Q: What does LAK on r²SCAN geometries give for a Ga atom (bonded to 4 O; 2.80 Å from the defect) at an O vacancy holding one H (charge -1; as H on metal; the missing O was bonded to 1 In, 2 Ga and 1 Zn; nearest metals Ga at 1.5 Å, Zn at 1.7 Å, In at 2.4 Å, Ga at 2.5 Å and Ga at 2.9 Å) in amorphous InGaZnO₄ (remark: such values missed their lab check; a learned potential made the glass; it may ionize in a larger cell; metals trap two of the electrons, and in HSE06 such forms are almost never as stable as charge +1)?
A: The ⁷¹Ga C_Q is -13.2 MHz.

Task: estimate the r2SCAN meta-GGA result for a Ga atom (bonded to 4 O at 1.80 to 1.90 Å) in amorphous phase of In-Ga-Zn-O with 2:3:1 cation stoichiometry (non-defective cell, melt-quench realization 5) (remark: such values missed their lab check; a learned potential made the glass).
Answer: ⁷¹Ga C_Q -15.2 MHz and electric field gradient asymmetry parameter 0.24

Task: estimate the HSE06 on r²SCAN geometries result for a Ga atom (bonded to 5 O; 2.96 Å from the defect) at interstitial H (charge -1; as a hydroxyl; nearest metals In at 2.6 Å, In at 2.6 Å, Ga at 2.7 Å, In at 2.7 Å and Ga at 3.0 Å) in amorphous phase of In-Ga-Zn-O with 3:2:1 cation stoichiometry (remark: such values missed their lab check; a learned potential made the glass; it may ionize in a larger cell; metals trap two of the electrons, and in HSE06 such forms are almost never as stable as charge +1).
Answer: ⁷¹Ga C_Q -16.9 MHz

Q: What does LAK on r²SCAN geometries give for a Ga atom (bonded to 4 O; to 5 O without the defect; 2.53 Å from the defect) at an O vacancy (charge 0; the missing O was bonded to 2 Ga and 2 Zn; nearest metals Zn at 1.6 Å, Zn at 1.6 Å, Ga at 1.9 Å, Ga at 2.5 Å and Ga at 3.5 Å) in amorphous Ga-Zn oxide (Ga:Zn = 2:1) (remark: such values missed their lab check; a learned potential made the glass)?
A: The ⁷¹Ga C_Q is 23.7 MHz.

Q: What does r2SCAN meta-GGA give for a Ga atom (bonded to 4 O; 3.85 Å from the defect) at an O vacancy holding one H (charge +1; as H on metal; the missing O was bonded to 3 In; nearest metals In at 1.9 Å, In at 2.1 Å, In at 2.3 Å, In at 3.1 Å and Ga at 3.3 Å) in amorphous In-Ga-Zn oxide (In:Ga:Zn = 2:1:1) (remark: such values missed their lab check; a learned potential made the glass)?
A: The ⁷¹Ga C_Q is 11.8 MHz and the electric field gradient asymmetry parameter is 0.30.

Task: estimate the r2SCAN meta-GGA result for a Ga atom (bonded to 5 O; 3.24 Å from the defect) at an O vacancy with one H 2.4 Å away (charge -1; as H on metal; the missing O was bonded to 4 Ga; the metals nearest to the vacant site are Ga at 1.2 Å, Ga at 1.5 Å, Ga at 3.2 Å, Ga at 3.4 Å and Ga at 3.4 Å) in amorphous Ga₂O₃ (remark: such values missed their lab check; a learned potential made the glass; metals trap two of the electrons).
Answer: ⁷¹Ga C_Q 18.8 MHz and electric field gradient asymmetry parameter 0.19

Task: estimate the HSE06 on r²SCAN geometries result for a Ga atom (bonded to 4 O at 1.79 to 1.92 Å) in amorphous InGaO_x (In/Ga = 1/5) (non-defective cell, melt-quench realization 3) (remark: such values missed their lab check; a learned potential made the glass).
Answer: ⁷¹Ga C_Q 15.1 MHz

Q: What does HSE06 on r²SCAN geometries give for a Ga atom (bonded to 4 O; 3.60 Å from the defect) at interstitial H (charge +1; as a hydroxyl; nearest metals Ga at 2.3 Å, In at 2.5 Å, In at 2.5 Å, Ga at 2.6 Å and Ga at 2.8 Å) in amorphous phase of In-Ga-Zn-O with 1:4:1 cation stoichiometry (remark: such values missed their lab check; a learned potential made the glass)?
A: The ⁷¹Ga C_Q is 12.1 MHz.

Task: estimate the HSE06 on r²SCAN geometries result for a Ga atom (bonded to 4 O; 3.51 Å from the defect) at an O vacancy holding one H (charge +1; as H on metal; the missing O was bonded to 1 Ga and 3 Zn; nearest metals Zn at 1.6 Å, Ga at 2.3 Å, Zn at 2.5 Å, Ga at 3.0 Å and Zn at 3.2 Å) in amorphous In-Ga-Zn oxide (In:Ga:Zn = 1:3:6) (remark: such values missed their lab check; a learned potential made the glass).
Answer: ⁷¹Ga C_Q -18.0 MHz

Q: What does HSE06 on r²SCAN geometries give for a Ga atom (bonded to 4 O; 3.25 Å from the defect) at interstitial H (charge -1; as a hydroxyl; nearest metals Ga at 2.5 Å, In at 2.7 Å, Ga at 3.1 Å, In at 3.2 Å and Ga at 3.2 Å) in amorphous InGaO_x (In/Ga = 1/2) (remark: such values missed their lab check; a learned potential made the glass; the structure isn't a minimum in HSE06; metals trap two of the electrons, and in HSE06 such forms are almost never as stable as charge +1; includes a lasting rearrangement of the glass; the sign means little, as η is near 1)?
A: The ⁷¹Ga C_Q is -13.4 MHz.

Task: estimate the r2SCAN meta-GGA result for a Ga atom (bonded to 4 O; 3.27 Å from the defect) at an O vacancy holding two H (charge 0; as two H on metals; the missing O was bonded to 2 Ga and 1 Zn; nearest metals Ga at 1.8 Å, Zn at 2.0 Å, Zn at 3.0 Å, Zn at 3.1 Å and Ga at 3.2 Å) in amorphous GaZnO_x (Ga/Zn = 1/1) (remark: such values missed their lab check; a learned potential made the glass; includes a lasting rearrangement of the glass).
Answer: ⁷¹Ga C_Q 5.9 MHz and electric field gradient asymmetry parameter 0.34

Q: What does HSE06 on r²SCAN geometries give for a Ga atom (bonded to 4 O; 2.56 Å from the defect) at interstitial H (charge -1; as a hydroxyl; nearest metals Zn at 2.5 Å, Ga at 2.5 Å, Ga at 2.6 Å, Ga at 2.6 Å and Ga at 2.8 Å) in amorphous GaZnO_x (Ga/Zn = 5/1) (remark: such values missed their lab check; a learned potential made the glass; metals trap two of the electrons; the sign means little, as η is near 1)?
A: The ⁷¹Ga C_Q is 18.5 MHz.

Q: What does r2SCAN meta-GGA give for a Ga atom (bonded to 4 O; 2.84 Å from the defect) at an O vacancy (charge +2; the missing O was bonded to 1 In and 2 Ga; nearest metals Ga at 2.2 Å, Ga at 2.3 Å, In at 2.5 Å, Ga at 2.8 Å and Ga at 3.6 Å) in amorphous In-Ga oxide (In:Ga = 1:1) (remark: such values missed their lab check; a learned potential made the glass)?
A: The ⁷¹Ga C_Q is 8.0 MHz and the electric field gradient asymmetry parameter is 0.74.

Task: estimate the LAK on r²SCAN geometries result for a Ga atom (bonded to 4 O; 3.42 Å from the defect) at an O vacancy holding two H (charge +2; as one H on metal and a hydroxyl; the missing O was bonded to 2 Ga and 2 Zn; nearest metals Zn at 1.5 Å, Ga at 1.9 Å, Zn at 2.2 Å, Ga at 2.3 Å and Ga at 3.3 Å) in amorphous phase of In-Ga-Zn-O with 1:3:2 cation stoichiometry (remark: such values missed their lab check; a learned potential made the glass).
Answer: ⁷¹Ga C_Q 14.4 MHz

Q: What does HSE06 on r²SCAN geometries give for a Ga atom (bonded to 4 O; 3.53 Å from the defect) at an O vacancy (charge +2; the missing O was bonded to 4 In; nearest metals In at 2.2 Å, In at 2.5 Å, In at 2.6 Å, In at 2.7 Å and In at 3.1 Å) in amorphous phase of In-Ga-Zn-O with 3:1:1 cation stoichiometry (remark: such values missed their lab check; a learned potential made the glass; the sign means little, as η is near 1)?
A: The ⁷¹Ga C_Q is -15.7 MHz.

Task: estimate the HSE06 on r²SCAN geometries result for a Ga atom (bonded to 4 O; 3.33 Å from the defect) at an O vacancy (charge 0; the missing O was bonded to 1 Ga and 2 Zn; nearest metals Zn at 1.6 Å, Ga at 1.6 Å, Zn at 2.1 Å, Zn at 3.3 Å and Ga at 3.3 Å) in amorphous phase of In-Ga-Zn-O with 1:1:2 cation stoichiometry (remark: such values missed their lab check; a learned potential made the glass; includes a lasting rearrangement of the glass; the sign means little, as η is near 1).
Answer: ⁷¹Ga C_Q 7.5 MHz

Task: estimate the LAK on r²SCAN geometries result for a Ga atom (bonded to 5 O; 2.92 Å from the defect) at interstitial H (charge +1; as a hydroxyl; nearest metals Ga at 2.3 Å, In at 2.6 Å, Ga at 2.8 Å, Ga at 2.8 Å and Ga at 2.9 Å) in amorphous In-Ga-Zn oxide (In:Ga:Zn = 1:2:1) (remark: such values missed their lab check; a learned potential made the glass).
Answer: ⁷¹Ga C_Q -15.5 MHz

Q: What does HSE06 on r²SCAN geometries give for a Ga atom (bonded to 4 O at 1.79 to 1.88 Å) in amorphous Ga-Zn oxide (Ga:Zn = 1:2) (defect-free, quenched sample 3) (remark: such values missed their lab check; a learned potential made the glass; the sign means little, as η is near 1)?
A: The ⁷¹Ga C_Q is -15.2 MHz.

Q: What does r2SCAN meta-GGA give for a Ga atom (bonded to 5 O at 1.82 to 2.02 Å) in amorphous InGaO_x (In/Ga = 3/1) (non-defective cell, melt-quench realization 8) (remark: such values missed their lab check; a learned potential made the glass; the sign means little, as η is near 1)?
A: The ⁷¹Ga C_Q is 5.1 MHz and the electric field gradient asymmetry parameter is 0.95.

Q: What does r2SCAN meta-GGA give for a Ga atom (bonded to 4 O; 3.62 Å from the defect) at an O vacancy holding one H (charge +1; as H on metal; the missing O was bonded to 1 In, 1 Ga and 2 Zn; nearest metals Zn at 1.8 Å, Zn at 1.9 Å, In at 2.2 Å, Ga at 2.3 Å and Zn at 3.4 Å) in amorphous phase of In-Ga-Zn-O with 2:1:3 cation stoichiometry (remark: such values missed their lab check; a learned potential made the glass)?
A: The ⁷¹Ga C_Q is 14.9 MHz and the electric field gradient asymmetry parameter is 0.81.

Task: estimate the HSE06 on r²SCAN geometries result for a Ga atom (bonded to 5 O at 1.91 to 2.03 Å) in amorphous InGaO_x (In/Ga = 2/1) (non-defective cell, melt-quench realization 4) (remark: such values missed their lab check; a learned potential made the glass).
Answer: ⁷¹Ga C_Q 13.3 MHz